## wurtzite-type GaN with boron substituted on 8.33% of the cation sites, fully relaxed, single Ga44B4N48 SQS, single domain
DFT (PBEsol) results
remark: the same calculation in r2SCAN+rVV10 missed its lab check
piezoelectric charge constant d33: 2.1 pm/V
piezoelectric charge constant d31: -1.2 pm/V
piezoelectric charge constant d15: -2.6 pm/V
effective piezoelectric coefficient d33,f of a clamped film along c: 1.55 pm/V

## WO2(a) → WO(a) + O(a) on the Si-terminated (112) face of the tetragonal polymorph of WSi2
rev-vdW-DF2 results
remark: this method puts whole depositions too far uphill; the surface itself rearranges
Δ_rE for separately adsorbed species: 0.23 eV

## osmium (Os) (P63/mmc, #194), freestanding [2-1-10]-oriented nanowire, 0.96 nm in diameter,, temperature 300 K, axial current flow, 14 atoms in the 1D unit cell
PBEsol on rescaled r2SCAN geometries results
remark: not checked against measurements; functionals differ widely on its moments
Sharvin conductance: 15.8 G₀
area-normalized ballistic conductance: 1.72 ×10¹⁵ S/m²
conductance per unit cross section relative to bulk in the ballistic limit: 1.45
conductivity relative to bulk at the same constant relaxation time: 0.875

## acetic acid adsorbed on hydroxylated monoclinic HfO2(-111), with 2.3 terminal OH, 2.3 bridging OH and 2.3 H2O per nm², coverage 0.76 per nm², reacted: split into C2H3O2 (on Hf) and H (on O), 1 O-H bond opened
HSE06-D3//r2SCAN+rVV10 results
remark: not checked against measurements; other products may be lower
reactive chemisorption energy, gas-phase reference (negative = exothermic): -1.77 eV

## β-Si3N4(0001) with 6.0 × 10¹⁴ NH2/cm² and 6.0 × 10¹⁴ NH/cm², etch step (*N)2(*NH)Hf(NH2) + HF(g) + H2O(g) → (*N)2(*NH)HfF + H2O(g) + NH3(g) (HF replacing NH2, with H2O as the proton's relay; Hf in place of the reacting Si atom; the site also has a dative bond to *NH), in-plane cell area of 1.50 nm²
rev-vdW-DF2//r2SCAN+rVV10 results
remark: r2SCAN+rVV10 missed its lab check on barriers; a barrierless path may exist; a higher saddle may lie on the way; the saddle covers only a later part of the step; the saddle covers only part of the step; the saddle may be that of another motion
reverse activation energy relative to the adsorbed products: 0.19 eV

## amorphous In-Ga-Zn oxide (In:Ga:Zn = 3:1:2), In atom (bonded to 6 O at 2.09 to 2.22 Å), defect-free, quenched sample 2
LAK on r2SCAN geometries results
remark: such values missed their lab check, which had only other elements; a learned potential made the glass
¹¹⁵In C_Q: -142 MHz

## free-standing h-BN monolayer with one B vacancy, the 3 atoms bordering it swapped for O, plus one Sn adatom
rev-vdW-DF2 on r2SCAN+rVV10 geometries results
remark: not checked against measurements; assumes that the spin changes freely
ΔE‡ for passage through the sheet, relative to the landing site: 4.61 eV

## Ti(HBr)(NH)Br* → Ti(NH)Br* + HBr* on N/Ti-terminated TiN(100)
harmonic transition-state theory on rev-vdW-DF2 results
remark: this method missed its lab check on barriers; freeing the products takes more than this barrier; a reactant or product has no intact minimum
log10 of the forward rate coefficient in s⁻¹ at 200 °C: 11.0
log10 of the forward rate coefficient in s⁻¹ at 300 °C: 11.3
log10 of the forward rate coefficient in s⁻¹ at 400 °C: 11.5

## La-doped, O-deficient Pca2_1 Hf0.5Zr0.5O2 with La on 6.25% of cation sites and O vacancies on 1.56% (charge-compensating) plus 3.12% (uncompensated) of the O sites, zero external stress, random alloy modelled by one Hf15Zr15La2O61 SQS
DFT (PBEsol) results
remark: not checked against measurements; the gap is narrow, which makes responses unsure
mean static dielectric constant at fixed strain: 26.2
average ion-clamped dielectric constant ε_∞: 6.51
static dielectric constant along the long a axis at fixed strain: 23.1
κ along b (static, fixed strain): 28.6
ε_cc(0) at fixed strain, c being the polar axis: 26.9

## the gas-phase dissociative ionization e⁻ + AgCl(PMe3) → Ag(PMe3) + Cl⁺ + 2 e⁻
PBE0-D3(BJ)//ωB97X-D3(BJ) results
remark: not checked against measurements
0 K thermochemical threshold energy: 17.47 eV

## unmodified anatase TiO2(001), etch step CH3F(g) → CH3 (on 1 O) + F (on 1 Ti) (CH3F breaking its C-F bond), cell area 1.28 nm²
r2SCAN+rVV10 results
remark: the saddle covers only a later part of the step
zero-point energy correction to the activation barrier, relative to the adsorbed state: -0.07 eV
ZPE correction to the transition-state energy (vs. separated reactants): 0.00 eV

## SiI3N(C(CH3)(NCH(CH3)2))(CH(CH3)2) adsorbed on Ni-terminated δ-Ni2Si(100) (axes b < a < c)
detailed balance with unit sticking on optB88-vdW//rev-vdW-DF2 results
remark: the same calculation in rev-vdW-DF2 missed its lab check on binding energies; a lower, chelated state may have been missed
log10 of the thermal desorption rate constant k_des in s⁻¹ at 200 °C: -1.7
log10 of the thermal desorption rate constant k_des in s⁻¹ at 300 °C: 2.1
log10 of the thermal desorption rate constant k_des in s⁻¹ at 400 °C: 4.7